Relaxed structures from a DFT study of interstitial O near the interface of amorphous HfO2 on amorphous InGaZnO4

They can include metastable forms and reference structures, such as a clean host or a free molecule. Learned potentials proposed many of the starting structures, and made any amorphous part.

A periodic cell (Ga20Hf40In20O161Zn20), relaxed in r2SCAN:
261
Lattice="11 0 0 0 11 0 0 0 26.3517" pbc="T T T"
O 2.484 1.009 0.01
O 7.872 1.033 0.059
O 6.093 8.381 0.102
O 5.145 0.08 0.437
O 4.444 5.656 0.417
In 1.697 9.078 0.365
O 3.515 8.232 0.642
Ga 0.878 4.365 0.701
In 9.527 2.18 0.864
O 10.364 5.585 0.91
Zn 5.174 2.013 0.993
O 0.13 7.924 1.191
O 7.625 9.781 1.54
Zn 6.98 7.504 1.609
O 7.176 5.429 1.687
In 4.854 9.581 1.819
O 0.775 10.29 1.838
In 9.692 9.582 1.874
Zn 7.269 0.612 2.038
O 0.735 2.903 2.004
O 1.868 5.39 1.968
In 1.819 1.094 2.092
In 3.693 6.577 2.153
O 3.652 2.182 2.265
O 6.596 2.423 2.34
Ga 8.981 5.516 2.254
O 8.765 7.452 2.356
Ga 0.666 6.745 2.527
O 9.273 0.862 2.642
O 9.197 3.669 2.671
O 5.359 7.763 2.795
Zn 2.946 3.82 2.912
Zn 6.17 4.21 2.876
O 3.207 10.45 2.864
O 2.02 7.849 3.057
O 5.853 10.872 3.392
O 4.516 4.918 3.481
Ga 1.626 9.603 3.597
Zn 4.252 0.948 3.736
O 10.466 5.933 3.683
Zn 8.105 2.448 3.834
In 0.073 3.852 3.816
O 10.339 9.301 3.936
O 1.201 0.622 4.134
O 7.652 5.99 4.544
In 9.104 7.615 4.535
In 10.164 0.38 4.618
O 1.978 4.026 4.592
In 5.767 7.179 4.761
Ga 6.82 10.383 4.847
O 6.75 3.263 5.037
O 3.645 6.831 4.98
O 7.27 8.656 5.006
O 8.148 0.688 5.229
O 10.198 2.628 5.22
O 3.716 1.729 5.414
O 2.046 9.425 5.453
In 3.627 4.82 5.577
Ga 7.248 4.804 5.891
In 2.009 0.625 6.124
Zn 5.405 2.17 6.083
Ga 2.991 8.017 6.171
O 5.954 0.095 6.331
O 5.623 5.597 6.331
O 9.906 7.531 6.484
O 10.952 10.753 6.511
O 4.753 8.471 6.735
Zn 0.375 8.809 6.79
Ga 10.623 3.066 6.961
Ga 7.721 0.987 7.09
O 0.061 4.781 7.439
O 8.327 4.896 7.389
O 1.808 7.448 7.44
Ga 4.87 10.145 7.486
O 0.988 1.934 7.625
O 3.257 4.496 7.597
Ga 9.743 6.11 7.594
O 6.451 2.256 7.709
Zn 5.562 6.96 7.736
O 3.13 10.716 7.719
O 9.178 2.174 7.772
Zn 1.724 5.62 8.121
O 8.447 10.598 8.063
In 10.384 0.404 8.456
O 7.205 7.266 8.689
O 0.58 9.554 8.845
In 7.79 3.476 8.927
O 5.747 10.419 9.052
Zn 2.02 2.286 9.176
Ga 4.192 4.535 9.272
O 4.507 6.441 9.261
O 10.252 6.689 9.331
In 7.556 9.192 9.261
Ga 2.364 9.996 9.273
Zn 5.496 1.397 9.446
O 3.93 2.675 9.555
O 6.092 4.477 10.01
O 3.643 8.905 9.995
O 2.394 5.4 10.118
Ga 10.889 8.346 10.079
O 2.149 0.472 10.294
O 7.172 1.964 10.279
O 10.086 0.946 10.42
Ga 3.152 7.144 10.543
O 9.026 3.976 10.575
In 6.328 6.593 10.56
O 9.265 9.049 10.605
Ga 9.63 5.699 10.779
O 1.338 2.763 10.954
O 1.393 7.917 11.067
O 6.481 8.77 11.087
Ga 4.918 9.844 11.1
O 5.062 0.671 11.313
In 8.302 0.647 11.364
Zn 0.646 0.617 11.567
In 3.391 1.837 11.58
Ga 1.706 4.415 11.648
O 8.182 6.439 11.619
Zn 6.753 3.332 11.704
O 0 5.223 11.902
O 4.542 6.747 11.877
O 3.5 3.917 12.137
In 9.868 3.227 12.432
In 8.581 8.45 12.556
O 0.27 9.949 12.554
O 4.221 9.41 12.774
O 7.933 2.169 12.882
Ga 4.463 5.229 12.884
Ga 1.058 8.331 12.958
O 8.052 10.5 13.025
O 6.19 4.533 13.131
O 10.779 1.558 13.194
O 2.64 1.006 13.323
O 2.015 6.694 13.432
O 10.39 7.487 13.352
Zn 5.516 8.253 13.476
O 1.181 3.92 13.581
Zn 7.765 5.789 13.702
O 7.213 7.62 13.839
O 9.392 4.6 13.971
Zn 10.288 10.718 13.96
Hf 0.225 5.727 14.119
Zn 3.287 10.319 14.153
Hf 1.435 2.125 14.461
Hf 7.428 0.969 14.618
O 4.262 5.518 14.711
O 1.849 8.859 14.727
O 5.661 2.258 15.045
Hf 2.991 7.138 15.256
O 4.71 8.22 15.308
Hf 5.677 4.235 15.385
O 8.979 10.884 15.383
O 0.679 0.32 15.511
O 8.435 2.358 15.713
O 7.35 5.203 15.66
O 6.098 10.832 15.71
O 2.887 2.627 15.829
O 1.65 5.659 15.812
O 0.092 2.799 15.914
O 10.2 6.023 15.896
O 3.361 10.734 16.052
Hf 9.198 4.269 16.178
Hf 4.533 1.268 16.508
Hf 10.01 1.163 16.569
Hf 1.312 9.739 16.708
Hf 5.844 9.042 16.762
O 7.529 8.069 16.916
O 2.405 7.857 17.123
O 10.809 8.267 17.12
O 5.384 4.264 17.314
Hf 0.606 6.417 17.433
Hf 1.777 3.362 17.467
O 10.896 4.348 17.63
O 10.488 10.609 17.818
O 8.317 4.623 17.942
O 5.096 7.402 17.886
O 5.86 1.461 18.017
Hf 6.759 6.112 18.13
Hf 9.053 8.763 18.137
O 3.477 2.279 18.244
O 9.341 1.994 18.292
O 2.263 10.264 18.338
O 2.125 5.155 18.534
O 5.118 9.915 18.517
O 1.032 1.983 18.635
O 7.976 10.416 18.567
Hf 3.551 8.501 18.994
Hf 5.227 3.206 19.127
O 8.128 7.185 19.18
Hf 9.838 3.801 19.285
O 10.602 6.136 19.3
Hf 9.676 0.437 19.637
Hf 6.327 0.245 19.746
Hf 2.562 0.842 19.666
O 5.852 5.287 19.67
O 1.675 7.779 19.68
O 9.992 8.926 19.977
O 6.849 2.479 20.144
O 4.564 1.267 20.345
Hf 1.412 5.78 20.364
O 8.639 4.784 20.523
O 0.515 0.175 20.594
O 4.279 7.595 20.632
O 2.998 9.923 20.609
O 4.161 3.83 20.749
O 0.439 4.049 20.685
O 9.675 2.234 20.757
O 8.136 0.174 20.938
Hf 9.285 6.694 20.889
Hf 0.813 9.129 21.048
O 2.272 2 21.356
O 6.021 9.912 21.43
Hf 4.704 5.71 21.559
Hf 7.57 3.499 21.711
O 0.185 7.02 21.743
Hf 0.381 2.268 21.847
O 7.936 7.831 21.839
O 2.573 5.938 21.976
O 6.551 5.171 22.242
Hf 4.229 9.209 22.222
Hf 4.133 2.343 22.279
Hf 7.958 9.775 22.404
O 2.097 8.689 22.622
O 10.121 9.544 22.586
O 4.072 0.231 22.795
O 8.998 5.648 22.838
O 6.174 2.406 22.86
O 5.148 7.342 23.033
O 4.185 4.299 23.174
O 8.714 2.89 23.273
O 0.541 0.875 23.409
O 0.4 3.458 23.476
Hf 7.279 6.697 23.51
Hf 1.536 6.955 23.455
O 8.569 0.079 24.038
O 7.301 8.723 24.113
O 3.234 2.131 24.202
Hf 9.681 4.431 24.344
O 4.143 9.256 24.418
Hf 10.472 10.417 24.4
O 6.17 0.269 24.532
Hf 7.312 1.982 24.574
O 0.114 5.993 24.628
O 2.993 6.373 24.693
Hf 4.168 0.257 24.798
O 5.925 5.814 24.848
Hf 1.177 2.129 24.95
O 0.608 8.544 24.913
Hf 4.017 4.346 25.14
O 8.5 6.299 25.239
Hf 4.653 7.422 25.251
O 2.179 10.819 25.539
O 8.233 3.581 25.639
O 5.545 3.007 25.697
Hf 7.306 9.998 25.773
O 10.782 0.862 25.907
O 10.743 3.377 25.91
O 2.247 3.772 25.942
Hf 10.137 7.24 25.871
O 9.33 9.244 25.935
Zn 6.842 4.82 26.242

A periodic cell (Ga20Hf40In20O161Zn20), relaxed in r2SCAN:
261
Lattice="11 0 0 0 11 0 0 0 26.3517" pbc="T T T"
O 7.901 1.03 0.052
O 6.071 8.336 0.071
In 1.739 9.191 0.251
O 4.379 5.584 0.441
O 5.233 0.081 0.515
Ga 0.807 4.353 0.718
O 3.474 8.147 0.713
In 9.568 2.077 0.933
O 10.326 5.574 0.907
Zn 5.2 2.034 1.1
O 0.223 7.91 1.124
O 7.617 9.737 1.546
O 7.194 5.464 1.734
Zn 7.025 7.592 1.654
In 4.822 9.549 1.815
In 9.72 9.576 1.842
O 0.807 10.278 1.785
In 1.909 1.075 1.933
Zn 7.238 0.577 2.025
O 0.718 2.853 1.987
O 1.833 5.351 2.005
In 3.664 6.555 2.232
O 3.687 2.178 2.337
O 6.665 2.438 2.344
Ga 8.996 5.513 2.309
O 8.828 7.471 2.349
Ga 0.669 6.763 2.512
O 9.272 0.783 2.634
O 9.211 3.65 2.703
O 5.376 7.751 2.8
O 3.213 10.432 2.849
Zn 2.933 3.799 2.937
Zn 6.181 4.217 2.879
O 2 7.826 3.146
O 5.854 10.868 3.405
O 4.518 4.894 3.486
Ga 1.611 9.614 3.579
O 10.474 5.927 3.677
Zn 4.226 0.899 3.778
In 0.105 3.84 3.811
Zn 8.107 2.451 3.866
O 10.394 9.306 3.912
O 1.229 0.619 4.084
O 7.691 6.008 4.547
In 9.154 7.633 4.536
In 10.199 0.389 4.599
O 1.99 4.023 4.628
In 5.81 7.21 4.774
Ga 6.85 10.401 4.844
O 6.747 3.287 5.047
O 3.689 6.834 4.961
O 7.321 8.678 4.997
O 8.173 0.716 5.218
O 10.229 2.622 5.221
O 3.728 1.716 5.442
O 2.068 9.444 5.447
In 3.659 4.827 5.577
Ga 7.271 4.824 5.894
In 2.011 0.623 6.105
Zn 5.415 2.181 6.092
Ga 3.011 8.026 6.135
O 5.987 0.105 6.333
O 5.651 5.623 6.331
O 9.937 7.537 6.488
O 10.962 10.753 6.5
O 4.776 8.485 6.713
Zn 0.41 8.813 6.788
Ga 10.645 3.068 6.961
Ga 7.739 0.998 7.087
O 0.084 4.782 7.443
O 8.349 4.905 7.393
O 1.842 7.446 7.417
Ga 4.883 10.158 7.475
O 1 1.927 7.628
O 3.288 4.498 7.595
Ga 9.77 6.113 7.593
O 6.467 2.265 7.713
Zn 5.562 6.979 7.741
O 3.144 10.723 7.716
O 9.193 2.182 7.771
Zn 1.752 5.623 8.108
O 8.461 10.604 8.057
In 10.399 0.405 8.448
O 7.208 7.278 8.691
O 0.597 9.552 8.84
In 7.803 3.481 8.928
O 5.754 10.423 9.048
Zn 2.035 2.281 9.174
Ga 4.208 4.537 9.275
O 4.515 6.447 9.264
O 10.263 6.694 9.332
In 7.564 9.203 9.258
Ga 2.381 10.001 9.266
Zn 5.507 1.398 9.447
O 3.943 2.677 9.56
O 6.102 4.483 10.014
O 3.651 8.908 10.002
O 2.404 5.402 10.115
Ga 10.899 8.352 10.079
O 2.16 0.471 10.296
O 7.182 1.968 10.279
O 10.095 0.941 10.414
Ga 3.157 7.147 10.543
O 9.037 3.979 10.576
In 6.334 6.602 10.56
O 9.273 9.052 10.603
Ga 9.638 5.705 10.778
O 1.346 2.761 10.951
O 1.398 7.915 11.072
O 6.492 8.778 11.089
Ga 4.924 9.846 11.108
O 5.071 0.673 11.316
In 8.312 0.651 11.363
Zn 0.652 0.613 11.563
In 3.398 1.838 11.582
Ga 1.708 4.415 11.642
O 8.187 6.441 11.617
Zn 6.755 3.335 11.704
O 0.006 5.227 11.903
O 4.545 6.753 11.878
O 3.5 3.919 12.14
In 9.869 3.231 12.434
In 8.579 8.45 12.551
O 0.276 9.949 12.558
O 4.228 9.416 12.783
O 7.932 2.171 12.883
Ga 4.462 5.235 12.883
Ga 1.056 8.328 12.962
O 8.064 10.503 13.025
O 6.188 4.535 13.133
O 10.776 1.554 13.188
O 2.642 1.005 13.323
O 2.012 6.693 13.442
O 10.388 7.486 13.356
Zn 5.515 8.254 13.489
O 1.175 3.916 13.577
Zn 7.767 5.791 13.701
O 7.213 7.621 13.837
O 9.387 4.601 13.971
Zn 10.279 10.718 13.955
Hf 0.221 5.723 14.121
Zn 3.281 10.316 14.159
Hf 1.429 2.121 14.454
Hf 7.425 0.97 14.618
O 4.258 5.522 14.71
O 1.845 8.858 14.734
O 5.655 2.258 15.042
Hf 2.983 7.134 15.267
O 4.701 8.222 15.318
Hf 5.674 4.237 15.373
O 8.976 10.888 15.385
O 0.676 0.32 15.512
O 8.429 2.361 15.711
O 7.342 5.209 15.664
O 6.092 10.836 15.714
O 2.881 2.628 15.823
O 1.642 5.647 15.82
O 0.086 2.807 15.904
O 10.192 6.019 15.899
O 3.356 10.736 16.059
Hf 9.187 4.269 16.185
Hf 4.52 1.275 16.505
Hf 10.009 1.167 16.57
Hf 1.294 9.731 16.709
Hf 5.826 9.053 16.772
O 7.498 8.05 16.913
O 2.386 7.851 17.13
O 10.793 8.261 17.116
O 5.369 4.277 17.303
Hf 0.589 6.412 17.438
Hf 1.762 3.365 17.452
O 10.874 4.338 17.639
O 10.47 10.599 17.81
O 8.297 4.615 17.948
O 5.071 7.415 17.901
O 5.843 1.477 18.02
Hf 6.742 6.114 18.112
Hf 9.029 8.755 18.124
O 3.459 2.29 18.243
O 9.313 1.981 18.287
O 2.245 10.248 18.345
O 2.1 5.154 18.537
O 5.093 9.929 18.523
O 7.94 10.4 18.546
O 1.012 1.958 18.586
Hf 3.537 8.503 19.007
Hf 5.208 3.231 19.116
O 8.109 7.176 19.174
Hf 9.819 3.778 19.293
O 10.578 6.135 19.303
Hf 9.661 0.42 19.629
Hf 2.528 0.848 19.649
Hf 6.303 0.26 19.734
O 5.83 5.298 19.659
O 1.663 7.776 19.692
O 9.957 8.921 19.963
O 6.818 2.507 20.153
O 4.534 1.274 20.356
Hf 1.375 5.765 20.367
O 8.632 4.772 20.538
O 0.503 0.157 20.581
O 2.99 9.952 20.622
O 9.694 2.198 20.736
O 4.117 3.859 20.72
O 0.421 4.028 20.691
O 4.272 7.63 20.663
O 8.102 0.173 20.91
Hf 9.243 6.69 20.892
Hf 0.775 9.122 21.041
O 2.233 1.996 21.341
O 5.976 9.945 21.441
Hf 4.663 5.736 21.555
Hf 7.514 3.535 21.726
O 0.141 7.002 21.747
O 7.881 7.822 21.831
Hf 0.352 2.251 21.885
O 2.542 5.95 21.969
Hf 4.093 2.364 22.235
O 6.502 5.212 22.23
Hf 4.173 9.285 22.231
Hf 7.911 9.771 22.379
O 10.076 9.544 22.544
O 2.052 8.684 22.598
O 4.04 0.267 22.945
O 6.138 2.405 22.865
O 8.918 5.64 22.867
O 4.178 4.317 23.136
O 5.121 7.389 23.117
O 8.719 2.842 23.201
O 0.565 0.841 23.456
O 0.341 3.449 23.491
Hf 7.208 6.725 23.53
Hf 1.5 6.953 23.455
O 8.539 0.106 23.997
O 3.115 2.298 24.125
O 7.325 8.741 24.104
Hf 9.643 4.393 24.31
O 3.959 9.04 24.423
Hf 10.418 10.39 24.369
Hf 7.325 1.913 24.525
O 6.139 0.214 24.551
O 0.046 5.992 24.605
O 2.931 6.29 24.685
O 5.866 5.708 24.857
O 0.554 8.551 24.877
Hf 4.181 0.683 24.966
Hf 1.149 2.094 25.032
Hf 3.94 4.263 25.096
O 3.042 9.961 25.075
O 8.422 6.348 25.29
Hf 4.588 7.245 25.397
O 8.066 3.608 25.488
O 5.259 2.657 25.61
Hf 7.256 9.979 25.782
O 10.811 0.733 25.928
O 10.627 3.312 25.937
O 2.141 3.815 25.922
Hf 10.123 7.244 25.878
O 9.301 9.239 25.935
O 2.468 0.992 26.247
Zn 7.021 5.031 26.241

A periodic cell (Ga20Hf40In20O161Zn20), relaxed in r2SCAN:
261
Lattice="11 0 0 0 11 0 0 0 26.3517" pbc="T T T"
O 7.848 1.014 0.042
O 6.086 8.372 0.089
O 4.408 5.719 0.446
O 5.162 0.074 0.482
In 1.83 9.425 0.511
Ga 0.911 4.409 0.729
O 3.497 8.272 0.692
In 9.447 2.256 0.858
Zn 5.216 2.019 0.99
O 10.419 5.678 0.99
O 0.225 8.069 1.063
O 7.624 9.788 1.522
Zn 7 7.519 1.594
O 7.197 5.458 1.709
In 9.693 9.614 1.837
In 1.883 1.152 1.95
In 4.883 9.584 1.859
O 0.683 10.433 1.925
Zn 7.263 0.616 2.044
O 1.875 5.458 1.986
O 0.841 2.973 2.052
O 3.698 2.201 2.245
In 3.667 6.627 2.22
O 6.658 2.463 2.297
Ga 8.989 5.564 2.32
O 8.812 7.506 2.309
Ga 0.635 6.835 2.431
O 9.229 0.942 2.652
O 9.246 3.72 2.674
O 5.392 7.771 2.801
O 3.178 10.469 2.8
Zn 2.932 3.823 2.909
Zn 6.164 4.22 2.866
O 1.956 7.928 3.083
O 5.851 10.896 3.411
O 4.515 4.915 3.473
Ga 1.581 9.688 3.628
Zn 4.218 0.952 3.728
O 10.488 6.014 3.682
Zn 8.141 2.479 3.818
In 0.109 3.927 3.836
O 10.327 9.363 3.933
O 1.242 0.682 4.139
O 7.71 6.027 4.525
In 9.151 7.668 4.541
In 10.194 0.449 4.6
O 2.007 4.056 4.618
In 5.811 7.223 4.769
O 3.676 6.869 4.928
Ga 6.849 10.42 4.856
O 6.774 3.299 5.012
O 7.307 8.693 4.999
O 8.174 0.716 5.244
O 10.209 2.685 5.216
O 3.746 1.744 5.411
O 2.067 9.474 5.463
In 3.667 4.855 5.558
Ga 7.287 4.836 5.868
In 2.023 0.672 6.131
Zn 5.436 2.196 6.064
Ga 3.004 8.04 6.128
O 5.975 0.115 6.339
O 5.662 5.642 6.304
O 9.922 7.569 6.503
O 10.96 10.787 6.509
O 4.766 8.491 6.718
Zn 0.398 8.844 6.797
Ga 10.63 3.095 6.965
Ga 7.736 1.006 7.098
O 0.079 4.809 7.436
O 8.347 4.915 7.381
O 1.835 7.461 7.408
Ga 4.878 10.164 7.48
O 0.997 1.965 7.631
O 3.301 4.527 7.579
Ga 9.76 6.135 7.595
O 6.462 2.281 7.702
Zn 5.56 6.981 7.736
O 3.145 10.748 7.727
O 9.191 2.196 7.778
Zn 1.753 5.636 8.094
O 8.454 10.621 8.08
In 10.394 0.423 8.456
O 7.208 7.276 8.686
O 0.591 9.562 8.845
In 7.792 3.494 8.924
O 5.749 10.427 9.053
Zn 2.016 2.296 9.19
Ga 4.201 4.544 9.269
O 4.515 6.456 9.262
O 10.255 6.702 9.337
In 7.561 9.201 9.258
Ga 2.376 10.01 9.268
Zn 5.495 1.408 9.444
O 3.929 2.686 9.559
O 6.095 4.485 10.009
O 3.643 8.914 10.002
O 2.405 5.402 10.11
Ga 10.892 8.358 10.082
O 2.146 0.479 10.3
O 7.175 1.97 10.273
O 10.088 0.948 10.425
Ga 3.155 7.149 10.543
O 9.035 3.979 10.569
In 6.33 6.6 10.558
O 9.265 9.054 10.607
Ga 9.634 5.703 10.779
O 1.326 2.768 10.961
O 1.394 7.911 11.068
O 6.485 8.773 11.086
Ga 4.923 9.849 11.103
O 5.06 0.678 11.313
In 8.298 0.643 11.359
Zn 0.643 0.595 11.573
In 3.386 1.839 11.586
Ga 1.706 4.422 11.643
O 8.181 6.436 11.617
Zn 6.751 3.323 11.707
O 0.003 5.225 11.902
O 4.542 6.746 11.88
O 3.488 3.916 12.148
In 9.875 3.211 12.417
In 8.572 8.441 12.553
O 0.263 9.929 12.556
O 4.233 9.414 12.779
O 7.927 2.156 12.883
Ga 4.461 5.227 12.885
Ga 1.052 8.309 12.959
O 8.039 10.489 13.018
O 6.182 4.519 13.133
O 10.763 1.533 13.194
O 2.625 0.991 13.32
O 2.01 6.672 13.425
O 10.381 7.474 13.357
Zn 5.514 8.246 13.487
O 1.155 3.895 13.583
Zn 7.759 5.772 13.706
O 7.21 7.604 13.84
O 9.38 4.574 13.964
Zn 10.276 10.693 13.962
Hf 0.209 5.707 14.113
Zn 3.272 10.303 14.15
Hf 1.411 2.101 14.458
Hf 7.411 0.942 14.614
O 4.251 5.498 14.714
O 1.844 8.837 14.725
O 5.64 2.23 15.042
Hf 2.981 7.118 15.256
O 4.703 8.198 15.316
Hf 5.661 4.208 15.384
O 8.96 10.853 15.38
O 0.66 0.287 15.513
O 8.415 2.326 15.72
O 7.335 5.174 15.664
O 6.083 10.802 15.71
O 2.863 2.596 15.833
O 1.624 5.645 15.793
O 0.071 2.759 15.921
O 10.171 5.991 15.893
O 3.338 10.711 16.05
Hf 9.178 4.232 16.177
Hf 4.51 1.241 16.505
Hf 9.989 1.12 16.577
Hf 1.305 9.712 16.714
Hf 5.842 9.012 16.771
O 7.514 8.012 16.923
O 2.389 7.827 17.124
O 10.792 8.239 17.107
O 5.369 4.234 17.314
Hf 0.571 6.387 17.407
Hf 1.748 3.311 17.47
O 10.867 4.307 17.635
O 10.485 10.573 17.826
O 8.294 4.579 17.949
O 5.079 7.368 17.889
O 5.835 1.422 18.016
Hf 6.742 6.081 18.126
Hf 9.04 8.716 18.147
O 9.318 1.941 18.306
O 3.455 2.246 18.252
O 2.266 10.232 18.344
O 2.106 5.117 18.503
O 5.103 9.874 18.524
O 7.957 10.36 18.547
O 1.008 1.938 18.646
Hf 3.541 8.464 19.006
Hf 5.21 3.167 19.125
O 8.1 7.149 19.194
Hf 9.802 3.749 19.285
O 10.565 6.121 19.275
Hf 6.301 0.212 19.738
Hf 9.682 0.386 19.652
Hf 2.538 0.799 19.685
O 5.837 5.254 19.675
O 1.658 7.754 19.68
O 9.981 8.9 19.99
O 6.838 2.445 20.129
Hf 1.381 5.749 20.306
O 4.54 1.212 20.359
O 0.522 0.129 20.612
O 8.632 4.744 20.55
O 4.268 7.556 20.642
O 2.956 9.878 20.639
O 0.407 4.026 20.672
O 9.678 2.181 20.774
O 4.197 3.769 20.775
O 8.102 0.138 20.902
Hf 9.255 6.66 20.903
Hf 0.806 9.079 21.081
O 2.257 1.995 21.361
O 5.971 9.898 21.446
Hf 4.695 5.67 21.55
Hf 7.52 3.475 21.709
O 0.163 6.955 21.723
O 7.894 7.802 21.835
Hf 0.379 2.28 21.864
O 2.573 5.797 21.894
Hf 4.109 2.291 22.309
O 6.534 5.159 22.266
Hf 4.171 9.175 22.267
Hf 7.892 9.749 22.369
O 2.117 8.507 22.597
O 10.071 9.589 22.599
O 3.97 0.183 22.845
O 6.142 2.363 22.84
O 8.976 5.674 22.876
O 5.113 7.343 23.071
O 4.177 4.249 23.193
O 8.661 2.909 23.279
Hf 1.541 6.749 23.392
O 0.559 0.921 23.45
O 0.394 3.465 23.505
Hf 7.238 6.699 23.536
O 8.396 0.165 23.965
O 7.268 8.741 24.102
O 3.23 2.114 24.27
Hf 9.666 4.412 24.352
Hf 10.303 10.594 24.363
O 4.009 9.234 24.506
O 6.045 0.301 24.587
Hf 7.239 1.986 24.585
O 0.085 5.923 24.672
O 2.999 6.266 24.668
O 0.566 8.162 24.695
Hf 4.061 0.216 24.876
O 5.891 5.794 24.872
O 1.039 9.504 24.928
Hf 1.198 2.132 25.026
Hf 4.034 4.341 25.158
O 8.455 6.273 25.29
Hf 4.586 7.394 25.317
O 5.571 3.028 25.707
O 8.247 3.55 25.681
Hf 7.239 10.013 25.764
O 10.721 0.943 25.917
Hf 10.105 7.231 25.898
O 9.335 9.268 25.858
O 10.76 3.437 25.965
O 2.286 3.719 26.019
O 2.385 0.532 26.205
Zn 6.904 4.87 26.249
